{"compound": "germanium", "space_group": "Fd-3m", "system": "ordered substitutional alloy with Si occupying 1/16 of the Ge sites, charge-neutral Ge₁₅Si cell with F-43m symmetry, sheared on the (111) plane in the [11-2] direction, remaining stresses relaxed to zero", "method": "PBEsol", "shear force per unit deformed area at 1.4% shear strain [GPa]": 0.58, "shear force per unit deformed area at 3.5% shear strain [GPa]": 1.39, "shear force per unit deformed area at 7% shear strain [GPa]": 2.57, "shear force per unit deformed area at 10.5% shear strain [GPa]": 3.47, "shear force per unit deformed area at 14% shear strain [GPa]": 4.13, "shear force per unit deformed area at 17.5% shear strain [GPa]": 4.62}